Computed values

We ran ωB97X-D3(BJ) on the gas-phase ligand exchange WH2Cp2 + Zn(C2H5)2 → WH(C2H5)Cp2 + ZnH(C2H5) and found that its entropy of reaction at 298 K and 1 bar is -21.1 J/(mol K) and its ZPE contribution to the enthalpy of reaction is 0.4 kJ/mol.
When the surface reaction CCHCHCHO* + O* ⟶ CCHCHCO* + OH* on the W(110) slab is calculated with rev-vdW-DF2, the C-H separation at the saddle point for the dissociating bond is 1.52 angstrom, the hydrogen-oxygen distance in the activated complex (bond being formed) is 1.26 angstrom, the magnitude of the TS imaginary frequency with the slab atoms held fixed is 1459 cm^-1, the net Bader charge of the adsorbate at the transition state is -2.77 e and the ZPE correction to E$_a$,fwd is -0.15 eV.
When fluorine interstitial (F_i) in low-density amorphous InGaZnO$_4$, density 5.53 g/cc (E$_F$ = E$_{CBM}$, μ = ½E(F$_2$)) is calculated with HSE06 (relaxed in HSE06) (remark: a learned potential made the glass; not checked against measurements), the σ(E$_f$) over sites, q = -1 is 0.29 eV.
When the gas-phase dissociative electron attachment e⁻ + isoprene → CH3C(CH2)CCH2 + H⁻ (parent molecule: 2-methyl-1,3-butadiene) is calculated with r²SCAN-D4//ωB97X-D3(BJ) (remark: not checked against measurements), the thermodynamic threshold (T = 0 K) is 3.31 eV.
When the intrinsic-type stacking fault on the (111) plane of SiC [F$\bar{4}$3m, No. 216] (compressed by 3% perpendicular to the plane, with the work term for that constant stress included, periodic images 49 Å apart) is calculated with HSE06 on r²SCAN geometries (remark: not checked against measurements; a shift away from the gap comes only from the repetition; not converged with the faults' spacing), the calculated BGN is 0.007 eV, the ΔE$_{VBM}$ (E$_{VBM}$ minus that of the perfect crystal) is 0.021 eV and the ΔE$_c$ relative to the perfect crystal (positive = higher in energy) is 0.014 eV.
We ran PBE0-D3(BJ)//ωB97X-D3(BJ) on gaseous MoFCl2 (name: dichlorofluoromolybdenum) (remark: not checked against measurements) and found that its vertical ionisation energy (VIE) is 9.39 eV, its adiabatic ionization potential is 9.08 eV, its vertical first electron affinity is 1.26 eV, its EA_adiab is 2.06 eV and its anion vertical electron detachment energy (VEDE) is 2.88 eV.
We ran HSE06 on r²SCAN geometries on an O atom (bonded to 3 In and 1 Zn at 1.90 to 2.27 Å) in amorphous InGaZnO_x (In/Ga/Zn molar ratio 3/1/2) (defect-free, melt-quenched sample 6) (remark: such values missed their lab check; a learned potential made the glass; the sign means little, as η is near 1) and found that its ¹⁷O QCC (C_Q) is -1.61 MHz.
We ran harmonic transition-state theory on RPBE//rev-vdW-DF2 on the elementary step Al(C$_2$H$_5$)$_2$F* → Al(C$_2$H$_5$)F* + C$_2$H$_5$* on CoAl(110) with mixed Al/Co termination and found that its 200 °C forward rate constant, log10(k/s⁻¹) is 12.2, its 300 °C forward rate constant, log10(k/s⁻¹) is 12.2, its 400 °C forward rate constant, log10(k/s⁻¹) is 12.3, its base-10 logarithm of the per-site reverse rate constant in s⁻¹ at 300 °C and unit coverages is 7.7 and its log10 of the reactive sticking probability at 300 °C is -2.5.
We ran RPBE//rev-vdW-DF2 on O adlayer on the mixed Co/Si-terminated CoSi$_2$(110) surface (supercell area of 1.21 nm²) (remark: not checked against measurements) and found that its mean energy of formation per adsorbate from O$_2$(g) at 0.8 per nm² is -3.33 eV, its mean energy of formation per adsorbate from O$_2$(g) at 2.5 per nm² is -3.31 eV and its mean energy of formation per adsorbate from O$_2$(g) at 4.9 per nm² is -3.29 eV.
When the F-Sn pair (FO–SnSi) in quartz (SiO$_2$) [P3$_2$21, No. 154] (q = 0, S = 1/2, approximately C1 symmetry) is calculated with r²SCAN on HSE06 geometries, the sum of F atomic spin populations is 0.00 electrons, the sum of O atomic spin populations is 0.49 electrons, the sum of Si atomic spin populations is 0.01 electrons and the sum of Sn atomic spin populations is 0.49 electrons.
When the reaction Si-N + H2O → Si-OH + H-N of one molecule with one Si-N bond in Si$_{52}$N$_{56}$H$_{16}$ model of Si-rich a-SiN:H with 13% hydrogen content (at one 1.81 Å bond picked for a low product, with the attacked Si bonded to 1 H, 2 N and 1 Si, and the leaving N to 3 Si at angles of 107° and 133° to the bond) is calculated with r²SCAN+rVV10 (remark: barely checked against measurements; the glass is a bond-switching model; probably about 0.2 eV too low, to judge by coupled cluster on molecules), the energy barrier relative to the most stable pre-reaction complex at the bond is 1.00 eV.
When C on Hf's site in monoclinic HfO2 [P21/c] is calculated with r²SCAN with HSE06 band edges (remark: such peaks were too low in GaN), the emission maximum assuming radiative hole capture by a center of charge -2 is 1.28 eV.